DFT results

[r2SCAN] Cs3Mn3InAsF9 (space group P-421m): net magnetic moment μ = 0.00 μB/atom
[PBEsol] ScCo2Be2 (space group I4/mmm, No. 139): net magnetic moment μ = 0.00 μB/atom
[r2SCAN] RbCuC2 (space group P4/mmm): net magnetic moment μ = 0.00 μB/atom
[r²SCAN+rVV10] BaMn2Sb2 (space group I4/mmm, No. 139): net magnetic moment μ = 0.00 μB/atom
[r²SCAN+U] Fe2GaIrO6 (space group Ibca, No. 73): net magnetic moment μ = 0.00 μB/atom
[r2SCAN] CeFeAl3Si (space group P21/m): net magnetic moment μ = 0.00 μB/atom
[r²SCAN+U] AlV2O4 (space group Imma) (remark: the magnetic order is undecided): net magnetic moment μ = 0.00 μB/atom
[r²SCAN+rVV10] NaLi3Tl2Bi2 (space group P-3m1, No. 164): net magnetic moment μ = 0.00 μB/atom